Within PBEsol+DMFT, MnNi₇ (Fm3̄m) is found to have a maximum dynamically screened moment of a d shell in the paramagnetic state of 3.580 μB and an instantaneous d-shell moment (maximum over sites) of 3.730 μB.
Within PBEsol+DMFT, Mo₂CuAl (I4/mmm) (cell parameters taken from V₂CuAl) is found to have a maximum dynamically screened moment of a d shell in the paramagnetic state of 0.087 μB, an instantaneous d-shell moment (maximum over sites) of 1.717 μB and a quasiparticle mass enhancement of 1.091.
Within PBEsol+DMFT, MnRhF6 (R-3) (on the lattice of CoRhF6) is found to have a maximum dynamically screened moment of a d shell in the paramagnetic state of 3.887 μB and an instantaneous d-shell moment (maximum over sites) of 3.934 μB.
Within PBEsol+DMFT, ordered W₁.₅Mo₁.₅Al (R32) is found to have a maximum dynamically screened moment of a d shell in the paramagnetic state of 0.070 μB and an instantaneous d-shell moment (maximum over sites) of 1.736 μB.
Within PBEsol+DMFT, ZrMoGe2Si2 (C2/m) is found to have a maximum dynamically screened moment of a d shell in the paramagnetic state of 0.012 μB, an instantaneous d-shell moment (maximum over sites) of 1.726 μB and a quasiparticle mass enhancement of 1.028.
Within PBEsol+DMFT, copper(III) fluoride (R3̄c) (biaxially strained by +2.4% in the (101̄0) plane) is found to have a maximum dynamically screened moment of a d shell in the paramagnetic state of 1.786 μB and an instantaneous d-shell moment (maximum over sites) of 1.836 μB.
Within PBEsol+DMFT, RhAl₅ (P6̄2m) is found to have a maximum dynamically screened moment of a d shell in the paramagnetic state of 0.049 μB, an instantaneous d-shell moment (maximum over sites) of 1.156 μB and a quasiparticle mass enhancement of 1.024.
Within PBEsol+DMFT, LaPdIrGe₂ (I4̄m2) is found to have a maximum dynamically screened moment of a d shell in the paramagnetic state of 0.044 μB, an instantaneous d-shell moment (maximum over sites) of 0.770 μB and a quasiparticle mass enhancement of 1.008.